Computed values

| Crystal | Space group | Case | Method | Remark | Result |
|---|---|---|---|---|---|
| RuSi | Pm3̄m, no. 221 | vacancy-mediated Mn diffusion, replacing silicon, with a silicon-site vacancy as its partner | optB86b-vdW on r2SCAN geometries | the same calculation in r2SCAN missed its lab check; may not be converged with the cell's size | activation energy of diffusion at a fixed vacancy concentration 3.06 eV |
| MoSi₂ | I4/mmm, no. 139 | Mo randomly substituted for Si, defect site fraction 3.2/100 overall, 5% on Si sites, FM initial guess, static ions, mean over x, y and z | LDA + Kubo-Greenwood on PBEsol geometries | the true value may be far higher, owing to localization; the host has few or slow carriers, so it may be off severalfold; relaxed without spin | single-spin-channel residual resistivity ρ0 (spin parallel to the initial magnetisation) 760 μΩ cm; spin-down residual resistivity (spin antiparallel to the initial moments) 760 μΩ cm |
| α-Ge | - | V_Ge–Fᵢ complex, at the measured lattice, charge -1, spin 1, about Cs symmetry, nucleus: F with 1 Ge at 1.81 Å, part of the defect, 2.73 Å from the atom with the most spin | PBEsol on HSE06 geometries | the ground state is unsure; probably depends on the cell's size; not a gapped ground state in this method | net unpaired spin inside the atomic Voronoi polyhedron 0.041 electrons |
| gas-phase protolysis Pt(CH3)3Cp + HI → Pt(CH3)2CpI + CH4 | - | - | transition-state theory with Eckart tunneling on PBE0-D3(BJ)//ωB97X-D3(BJ) | the same calculation in ωB97M-V missed its lab check on rates | log₁₀ of the second-order rate constant (cm³ molecule⁻¹ s⁻¹) in the infinite-pressure limit at 100 °C -25.6; log₁₀ of the second-order rate constant (cm³ molecule⁻¹ s⁻¹) in the infinite-pressure limit at 200 °C -23.2; log₁₀ of the second-order rate constant (cm³ molecule⁻¹ s⁻¹) in the infinite-pressure limit at 300 °C -21.6; log₁₀ of the second-order rate constant (cm³ molecule⁻¹ s⁻¹) in the infinite-pressure limit at 400 °C -20.5 |
| t-ZrO₂:Al (P42/nmc) with 12.5% Al on the cation sublattice and 3.12% charge-compensating V_O on the O sublattice | - | -2% biaxial strain relative to the polar phase's (001) plane, lowest-energy orientation for this phase, one Zr₂₈Al₄O₆₂ SQS cell | r2SCAN+rVV10 | the tetragonal cell is distorted, and is tetragonal only on average | cell volume normalised by the number of cation sites 32.51 Å^3; mean in-plane stress (tensile positive) -5.0 GPa |
| amorphous gallium-zinc oxide (1:5 Ga:Zn) | - | Zn atom (bonded to 4 O; to 5 O without the defect; 2.77 Å from the defect) at interstitial H (charge -1; as H on metal; nearest metals Zn at 1.6 Å, Zn at 1.6 Å, Zn at 2.8 Å, Zn at 2.9 Å and Zn at 3.2 Å) | LAK on r2SCAN geometries | such values missed their lab check; a learned potential made the glass; usually not the lowest form at this charge; includes a lasting rearrangement of the glass; the sign means little, as η is near 1 | ⁶⁷Zn NQCC (C_Q) -26.9 MHz |
| 2H-AlN | - | Ga_Al–V_Al complex, charge -1, spin 1, about C1 symmetry, nucleus: Al with 4 N at 1.86 to 1.89 Å, 3.8 Å from the atom with the most spin, mean of 2 alike | DD-PBE0 on HSE06 geometries | - | ²⁷Al quadrupolar coupling constant 3.01 MHz; net unpaired spin inside the atomic Voronoi polyhedron 0.001 electrons |
| c-BAs | - | As_B–Be_B complex, charge state +1 | DFT-r2SCAN | such values missed their lab check, which had only other elements; one k-point can split like atoms by about 0.3 eV | initial-state B 1s core-level shift (CLS) in binding energy vs. pristine bulk, mean over 2 atoms 3.8 Å from the defect centre 0.17 eV; initial-state B 1s core-level shift (CLS) in binding energy vs. pristine bulk, mean over 4 atoms 4.5 Å from the defect centre 0.12 eV; initial-state B 1s core-level shift (CLS) in binding energy vs. pristine bulk, mean over 4 atoms 4.6 Å from the defect centre 0.59 eV; defect-induced change in the 1s binding energy of one boron atom 5.1 Å from the center of the defect (initial-state model, relative to the perfect crystal) 0.07 eV |
| In-Ga-Zn oxide (amorphous, 1:1:2 metal atomic ratio) | - | O atom (bonded to 1 Ga and 3 Zn; 3.55 Å from the defect) at two interstitial H from a split H2 (charge 0; as one H on metal and a hydroxyl; the metals nearest to either H are Zn at 1.6 Å, Zn at 2.5 Å, In at 2.6 Å, In at 2.6 Å and In at 2.8 Å) | DFT-r2SCAN | not checked against measurements; a learned potential made the glass; with the core hole its sign may differ | O 1s binding energy shift in the initial-state approximation, relative to the O mean in the pristine film 0.42 eV; initial-state chemical shift of the O 1s XPS binding energy from the same atom's defect-free value -0.03 eV |
| wurtzite GaN | - | Mg_Ga–Mn_Ga complex, lowest-energy structure taken separately for each charge | DFT-HSE06 | not checked against measurements | (0/+1) thermodynamic transition level above the valence band edge 0.88 eV; pressure coefficient of ε(+1/0) − EV 4 meV/GPa; rate of change with pressure of EC − ET for the (+1/0) level 34 meV/GPa |
| β-Ga₂O₃ | - | Mg_Ga–Gaᵢ complex, charge +1, spin 1/2, on the Ga site with 6 O at a mean 2.00 Å, about C1 symmetry, nucleus: Ga with 4 O at 1.82 to 2.21 Å and 1 Ga at 2.48 Å, part of the defect and with the most spin | DD-PBE0 on HSE06 geometries | this charge is never the stable one | ⁶⁹Ga quadrupolar coupling constant CQ -20.3 MHz; net unpaired spin inside the atomic Voronoi polyhedron 0.302 electrons |
| gaseous SnH2(NMe2)2 | - | name: bis(dimethylamido)dihydridotin | binary-encounter-Bethe (BEB) theory on G0W0 levels//ωB97X-D3(BJ) | this method missed its lab check | total electron ionization (EI) cross-section maximum 22.4 Å² |
| hydroxylated α-Al2O3(0001), with 15.3 bridging OH per nm² | - | band of the bend of OH bonded to two Al (the highest in wavenumber of 4 such; one mode per cell) at the reacting site before the step Ru(chd)(CO)3 → Ru(chd)(CO)2* + CO (chd = 1,3-cyclohexadiene), 1.4 nm² cell | rev-vdW-DF2 | not checked against measurements | out-of-plane IR intensity per cell 16 km/mol |
| Nb | Im-3m | Ta on Nb's site | DFT-PBEsol | a doubtful electronic state; this method missed its lab check | relaxation volume 0.2 Å^3 |
| Cu | Fm3̄m, no. 225 | freestanding 3.1 nm (111) film, 15 layers of atoms, upper face decorated with ordered oxygen adatoms at an areal density of 9 nm⁻² | RPBE on rescaled r2SCAN geometries | this method missed its lab check on elements' work functions | WF (avg. of top and bottom faces) 5.52 eV |
| the reaction N2O* → N2* + O* on Mo(110) precovered with 2.3 (EtCp) per nm² | - | 1.75 nm² cell | optB88-vdW//rev-vdW-DF2 | not checked against measurements; an adsorbed state may be short-lived; it may split as it lands | ΔE_rxn (species adsorbed separately) -2.62 eV |
| rock-salt PbSe | - | Li_Pb defect | DD-RSH-CAM + a hydrogenic model with r2SCAN's band mass | spin-orbit coupling matters here, and is left out; this method missed its lab check | (−1/0) thermodynamic transition level above the valence band edge 0.00 eV; (−1/0) thermodynamic transition level below the conduction band edge 0.54 eV |
| cubic Y2O3 | Ia-3 | Ge on Y's site next to N on O's site, charge 0, on the Y site with 6 O at 2.25 to 2.33 Å, atom: Y with 5 O at 2.17 to 2.41 Å and 1 N at 2.44 Å, 2.4 Å from the defect | PBEsol ΔSCF on r2SCAN geometries | such values missed their lab check, which had only other elements | ΔEB(Y 3d) relative to the same site in the perfect lattice -0.31 eV; Y 3d XPS chemical shift vs. the mean of all yttrium sites in the defect-free crystal -0.33 eV |
| extra O atom at an interstitial site near the amorphous Al₂O₃/amorphous InGa₃Zn₂O₈ interface | - | a-Al₂O₃, 0.2 Å from interface 1, neighbours 1 Ga + 1 O at q = +1, 2 Ga + 1 Zn at q = -2 | DFT-HSE06 | one site in one model; its depth differs with its charge; this method missed its lab check | (0/-2) charge transition level above the a-InGa₃Zn₂O₈ VBM 2.22 eV; (0/-2) charge transition level below the CBM of amorphous InGa₃Zn₂O₈ 0.64 eV; (0/-2) charge transition level above the a-Al₂O₃ VBM 1.96 eV; (0/-2) charge transition level below the CBM of amorphous Al₂O₃ 3.48 eV |
| hydroxyl-terminated wurtzite ZnO(0001) with bridging OH at a surface density of 5.6 nm⁻² | - | surface Zn atom (bonded to 4 O, and to O of the adsorbate; 1.1 Å below the adsorbate-free surface's top heavy atom; one of 2 alike) beside the adsorbed product of the step OH* + MeOH → OMe* + H2O, adsorbed at an areal density of 0.92/nm² | r2SCAN+rVV10 | the slab has an unscreened polarization field; the product may have lower forms | shortest Zn–O bond 1.98 Å; d_max(Zn–O) 2.19 Å; Zn–O(ads) bond length 2.22 Å |
| reaction Co(Me-amd)2(g) + 5/4 SiH4(g) → Co(s) + 5/4 [CH3][N]1[SiH]2[N]([CH3])[C]12[CH3](g) + 3/2 CH2NH(g) + 3/2 CH4(g) | - | Me-amd: N,N'-dimethylacetamidinate | ωB97M(2) with measured sublimation enthalpies | the same calculation in ωB97M-V missed its lab check | ΔH_298K for the reaction 0.04 eV |
| step Si₂H₆* → SiH₃SiH₂* + H* on hfac-precovered Rh(211) (1.7 hfac/nm²) | - | 1.78 nm² cell, hfac: hexafluoroacetylacetonate | rev-vdW-DF2 | not checked against measurements; an adsorbed state may be short-lived; only a state on top of the layer, and a chemisorbed one may have been missed; it may split as it lands; the layer rearranges into a higher form than its reference, and a lower one may exist; an adsorbate has partly split; the layer has a lower arrangement that the search missed; the search may have missed a lower arrangement of the layer | ΔE_rxn (species adsorbed separately) -3.03 eV |
| amorphous indium-zinc oxide (1:3 In:Zn) | - | Zn atom (bonded to 4 O at 1.96 to 2.03 Å), pristine, quenched model 7 | LAK on r2SCAN geometries | such values missed their lab check; a learned potential made the glass | ⁶⁷Zn NQCC (C_Q) -17.6 MHz |
| HNMe2 adsorbed on α-cristobalite SiO2(101) with 4.9 Si-H per nm² | - | associative (non-dissociative) adsorption at 0.61 nm⁻² | ωB97M-V//r2SCAN+rVV10 | not checked against measurements | adsorption energy (negative if bound) -0.44 eV |